{"formula": "amorphous SiO2 with 4.1 OH per nm²", "case": "reaction [C2H3O2]* + Ru(dmpd)2 → dmpd* + [C2H3O2]Ru(dmpd) (Ru(dmpd)2 = bis(2,4-dimethylpentadienyl)ruthenium) at a full inhibitor layer of acetic acid (bound by AcOH + OH* → C2H3O2* + H2O; 3.4 per nm²), less one molecule per cell,, 1.45 nm² cell", "xc": "r²SCAN+rVV10", "remark": "not checked against measurements; one patch of a glass that a learned potential made; the slab has a lower form", "overall energy change of reaction from isolated reactants to isolated products [eV]": 1.66}
{"formula": "an intermediate of the gas-phase ligand exchange AlF3 + Al(CH3)2Cl → AlClF2 + Al(CH3)2F", "case": "singlet, with both the old and the new bonds", "xc": "r²SCAN-D4//ωB97X-D3(BJ)", "remark": "not checked against measurements", "enthalpy relative to the separated reactants at 298 K [kJ mol⁻¹]": -181.6}